- Ga2MoTi3 [P4/mmm]: PBEsol (remark: without LO-TO splitting) highest-frequency Γ mode without LO–TO splitting 279 cm⁻¹
- IrTi2Si2 [P4/mbm]: HISS DOS near E_F (about ±0.2 eV) 0.311 states/eV per atom
- hexagonal ZrO [P-62m], P-for-O substitution (P_O), 1 in 18: PBEsol energy of substitution 5.17 eV
- InRh2Y2 [Immm], (010) surface plane, 8.7 Å film: PBEsol surface energy γ 1.62 J m-2
- GaZnPdRh, (110) film, about 8 Å thick, with Sn for the outermost Ga: BLYP calculated VBM–CBM gap 0.00 eV
- CdTlSbCl6 [P312], (11-20) surface plane, 13.7 Å film: HSEsol calculated minimum direct band gap 4.086 eV
- Ga5InP3As3 [Pmm2], neutral P-on-Ga antisite defect (P_Ga) (next to 3 As and 1 P), 24-atom cell, from the pure elements: r²SCAN (remark: doubtful) formation energy 2.90 eV
- ordered Mg1.5Cd0.5SnO4 [Pm]: DD-r²SCANH calculated VBM–CBM gap 5.32 eV